DFT results

gas-phase ligand exchange Ru(CH2CHCH2)2(cod) + SiH3N(CH3)2 → Ru(CH2CHCH2)(N(CH3)2)(cod) + SiH3CH2CHCH2, cod: 1,5-cyclooctadiene; PBE0-D3(BJ)//ωB97X-D3(BJ) (remark: not checked against measurements; part of the path wasn't followed, so the barrier may be higher); enthalpy of the singlet transition state relative to the separated reactants at 298 K 179.0 kJ mol⁻¹
hydroxylated hexagonal La₂O₃(0001) (10.0 OH/nm²), C atom (in C2H5Zn; bonded to 2 H, C and Zn) of the adsorbed product of the step O-H* + ZnEt2 → O-ZnEt* + C2H6, adsorbed at a surface density of 0.83 × 10¹⁴ per cm²; r2SCAN+rVV10 (remark: one of several forms of this termination; the surface is metastable, as it has a lower form; the product may have lower forms); minimum bond distance r_min(C–H) 1.09 angstrom; max. C-H bond distance 1.10 angstrom; bonded C–C distance 1.54 angstrom; d(C–Zn) 1.97 angstrom; perpendicular height above the outermost heavy atom of the adsorbate-free substrate 2.9 angstrom
product complex of the gas-phase ligand exchange MoO2(acac)2 + BH3 → MoH(O)2(acac) + BH2OC(CH3)(CHC(CH3)(O)), singlet; acac: acetylacetonate; ωB97X-D3(BJ); B–O distance (bond formed in the reaction) 1.51 angstrom; Mayer bond order (MBO) of the B–O bond created during the reaction 1.69
monoclinic HfO₂, C–La defect pair (CO–LaHf), -1 charge state, on the oxygen site with 4 hafnium neighbors between 2.14 and 2.25 Å; r2SCAN (remark: such values missed their lab check); O 1s binding energy shift relative to defect-free bulk in the initial-state approximation (single atom 3.2 Å from the defect centre) -0.67 eV; O 1s binding energy shift from the defect-free crystal in the initial-state approximation, for one atom 3.3 Å from the defect centre (lower value of 2 site types at this distance) -0.32 eV; O 1s BE(defective) − BE(pristine), initial state only, single atom, higher-valued of 2 kinds of site at 3.3 Å from the defect centre -0.16 eV; O 1s binding energy shift relative to defect-free bulk in the initial-state approximation (single atom 3.5 Å from the defect centre) -0.41 eV; O 1s binding energy shift relative to defect-free bulk in the initial-state approximation (single atom 3.6 Å from the defect centre) -0.50 eV
bare Si(100) slab with p(2×2) dimer buckling, Cl atom (bonded to Mo, and to Si of the surface) of intact adsorbed MoO2Cl2, adsorbed at a surface density of 0.85 × 10¹⁴ per cm²; HSE06 ΔSCF on r2SCAN+rVV10 geometries (remark: not checked against measurements; at best metastable, as a reacted form is lower); Cl 2p3/2 XPS chemical shift referenced to the Cl atom bonded to Mo in the free MoO₂Cl₂ molecule -1.74 eV
hexagonal CSi [P6₃mc], struck Si lattice atom, 4H structure, 0 K, supercell of 192 atoms, struck atom 4-fold coordinated by C on one of the symmetry-distinct sites, initial velocity ≈3° from [0001] and 3° from the line to a bonded atom, aimed 0.1 Å wide of the C atom 1.9 Å down the path; r2SCAN molecular dynamics; peak kinetic energy of any non-PKA atom (74 eV recoil) 50.0 eV
β-Si₃N₄(0001) covered with NH₂ (6.0 nm⁻²) and NH (6.0 nm⁻²), band of the antisymmetric N-H stretch of NH2 bonded to Hf (2 modes per cell) at the reacting site after the step N-Hf(NH2)(NEtMe)2* + NH3 → N-Hf(NH2)2(NEtMe)* + HNEtMe (earlier: Hf(NEtMe)4 binds at N-H and loses NEtMe as HNEtMe, then NH3 replaces the grafted group's NEtMe with NH2, releasing HNEtMe), computational cell 1.5 nm² in area; PBEsol (remark: such values missed their lab check in r2SCAN+rVV10; the product may have lower forms); harmonic freq. (intensity-weighted avg.) 3508 cm^-1
perovskite CaTiO₃ with 4 K at Ca sites and 4 Nb at Ti sites among 8 formula units, single SQS, zero stress, space group P1, pseudocubic axes with a ≤ b ≤ c; PBEsol on r2SCAN+rVV10 geometries (remark: not checked against measurements); mean Ca Born charge Z* parallel to a 2.51 e; mean Born charge of calcium in the b direction 2.51 e; mean calcium Born dynamical charge along c 2.49 e; mean K Born charge Z* parallel to a 1.15 e; mean Born charge of potassium in the b direction 1.15 e; mean potassium Born dynamical charge along c 1.20 e
wurtzite OZn, F–Sn defect pair (FO–SnZn), most stable configuration of each charge state; DD-r2SCAN (remark: the pair may not be bound; not checked against measurements); relaxation volume in charge state +3 with the Fermi level at the valence band maximum 22.6 Å³; charge-state +3 relaxation volume, Fermi level pinned to the conduction band edge 30.0 Å³; change in formation energy per unit tensile biaxial strain in the (001) plane for charge state +3 with the Fermi level at the valence band maximum -321 meV/%; slope of defect formation energy vs. tensile strain, uniaxial stress along [100], charge +3, Fermi level at the valence band edge -88 meV/%
amorphous 1:3:2 indium-gallium-zinc oxide, Ga atom (bonded to 4 O; 3.56 Å from the defect) at interstitial H (charge +1; as a hydroxyl; nearest metals Zn at 2.3 Å, In at 2.6 Å, Ga at 2.8 Å, Zn at 2.9 Å and Ga at 2.9 Å); r2SCAN (remark: such values missed their lab check; a learned potential made the glass; includes a lasting rearrangement of the glass); NQCC C_Q for Ga-71 11.8 MHz; η (EFG) 0.57
β-Mo₂N, clean (001) surface, ordered monolayer of the thiol C18H38S (R-SH → RS* + ½ H2, R = octadecyl), 5.54 molecules/nm², 1 per cell; BEEF-vdW on rev-vdW-DF2 geometries (remark: this kind of calculation missed its lab check; r2SCAN+rVV10's magnetism here may be an artefact; such changes were mostly too negative); work function shift ΔΦ on coating -0.52 eV
a-InGaO (In:Ga = 1:1), Ga atom (bonded to 4 O; to 5 O without the defect; 2.22 Å from the defect) at an O vacancy (charge +2; the missing O was bonded to 1 In and 2 Ga; nearest metals Ga at 2.2 Å, Ga at 2.3 Å, In at 2.5 Å, Ga at 2.8 Å and Ga at 3.6 Å); HSE06 on r2SCAN geometries (remark: such values missed their lab check; a learned potential made the glass); NQCC C_Q for Ga-71 -31.3 MHz
non-crystalline La₂O₃ layer over a non-crystalline HfO₂ underlayer, O atom (bonded to 3 La at 2.26 to 2.56 Å; 2.4 Å from the defect's centre; 5.3 Å into the amorphous La2O3 from the interface) at an O vacancy (charge +1; spin moment 1 μB; 3.5 Å into the amorphous La2O3 from the interface) in a stack; PBEsol ΔSCF on HSE06 geometries (remark: atoms' shifts narrowly missed their lab check; one small model of the interface; the mean of any spin-split line); O 1s core-level shift (CLS) referenced to the same atom in the defect-free cell 0.06 eV
the aqueous oxidation of the Si-Ge bond of SiH2(GeH3)-GeH3 (a cluster model of SiGe) by HO2⁻, 1 further explicit water, etchant at 1 mol/L, multistep oxidation; ωB97M-V/C-PCM//B3LYP-D4 (remark: this method missed its lab check; the change with temperature is unreliable; with so few waters the barrier may be far off; ωB97M-V's barriers for Ge and SiGe are far above those from measured etch rates); log₁₀(k_TST/s⁻¹) per bond (80 °C, [etchant] = 1 M) 6.3
gas-phase dissociative electron attachment e⁻ + ScEt2(OH) → ScEt2 + OH⁻; PBE0-D3(BJ)//ωB97X-D3(BJ) (remark: not checked against measurements); thermodynamic threshold energy at 0 K 3.91 eV
heavily carbon-doped InAlP₂ (P-4m2) with 12.5% indium-site substitution (1.4×10²¹ cm⁻³), ordered-alloy crystal, periodically repeated neutral dopant, fixed undoped r2SCAN cell, mirror-only (m) site, no spin–orbit coupling; HSE06 on r2SCAN geometries (remark: not checked against measurements; another form is close in energy, and other methods may prefer it); shift on doping of the fourth-lowest level into which the conduction band edge splits (minority spin) 1.186 eV; spectral weight of the fourth-lowest level into which the conduction band edge splits (minority spin) 7 %